First-principles data

Crystal	Space group	Case	Method	Remark	Result	experimental value
Ba2SnPbO6	Fm-3m	-	B3LYP	-	calculated VBM–CBM gap 1.21 eV	-
wurtzite InN	No. 186	(11-20) surface, t_film = 7.1 Å	PBEsol	-	EA 4.89 eV	InN (P63mc): electron affinity = 5.8 eV (approximate value)
body-centered cubic V	-	(311) surface, t_film = 5.0 Å	PBE	-	electron work function 3.78 eV	V (Im-3m): work function = 4.12 eV (thermionic)
GeSi	No. 53	substitutional P on the Ge site, biaxial ε∥ = -3% on (001), 25% P	LDA	-	calculated gap between the highest occupied and lowest unoccupied levels 0.000 eV; calculated largest energy gap near the Fermi level 0.389 eV	Si0.5Ge0.5 (alloy, amorphous): optical gap = 1.43 eV (film, hydrogenated a-Si,Ge:H, about 50 at.% Ge, magnetron sputtered, Tauc plot)
AlBrCuP	No. 160	-	rev-vdW-DF2	-	density of states within about 0.2 eV of the Fermi energy 0.427 states/eV per atom; mean carrier speed at the Fermi energy 5.040 10⁵ m/s	-
GdRbS2	No. 166	(11-20) surface, t_film = 8.1 Å	PBEsol	-	γ_surf 0.63 J/m²	-
SnSiO4	C2221	(110) surface, 10.5 Å film	PBE	-	EA 5.86 eV	-
CdCs3F9Pb2	No. 164	-	PET-MAD-S 1.6+D3(BJ) (machine-learned potential)	-	mean atomic volume 20.6 Å³/atom	-
ScVTe10	Amm2	sheet, 2 layers	LDA	-	highest spin moment of any atom 0.813 μB	-
Ba2CaOPb	No. 123	-	SCAN	doubtful: it includes the strain energy of another functional's geometry	enthalpy of formation -1.58 eV/atom	-
InGa3O6	R3	-	SevenNet-l3i5 (machine-learned potential)	-	mean atomic volume 10.8 Å³/atom	-
wurtzite CSn	-	(11-20) surface, 7.1 Å slab, dangling bonds saturated with H	HSE06@PBE	-	calculated minimum direct band gap 3.475 eV	-